DFT results

compound & symmetry & case & method & remark & result & measured \\
\hline
G-phase MnAl$_{12}$ & - & substitutional Ge on the Al site, 1 in every 24 substituted & r²SCAN & - & a 7.413 Å; average distance from the dopant site to its 11 nearest neighbors 2.775 Å; change in average atomic volume 0.211 % & - \\
Li2AgCd & - & (110) film, about 9 Å thick, with Cu for the outermost Ag & vdW-DF-C09 & - & electronic density of states near the Fermi level (within about 0.2 eV) 0.525 states/eV per atom & - \\
GaAlTe2 & P3m1 & sheet, 2 layers & HSE06@PBE & - & theoretical minimum direct band gap 2.248 eV & - \\
Cu$_{8}$O$_{2}$SeS & F$\bar{4}$3m, cubic & - & PBE+U & doubtful: it includes the strain energy of another functional's geometry & energy relative to the composition-weighted average of Cu$_{4}$OS and Cu$_{4}$OSe in their P$\bar{4}$3m forms 6.715 meV per atom & - \\
SnO & Pmn21 & sheet, 2 layers & r²SCAN & - & electron affinity (EA) 3.05 eV & SnO (P4/nmm): electron affinity 3.8 eV (printed film about 4 nm thick, UPS) \\
chalcopyrite silver indium sulfide & I$\bar{4}$2d, tetragonal & (110) surface, t$_{film}$ = 4.2 Å & r²SCAN & - & ionization potential 6.34 eV & - \\
ScGaF6 & R-3 & - & PBE & doubtful & direction-averaged hole mass m$_{h}$ (harmonic mean) 5.003 m_0; highest Γ-point phonon frequency of the simulation cell 649.9 1/cm & - \\
hafnium oxide (HfO$_{2}$) & - & (001)-oriented film, thickness ≈ 8 Å, S substituted for the outermost O & HSE06 & - & theoretical minimum direct band gap 3.137 eV & - \\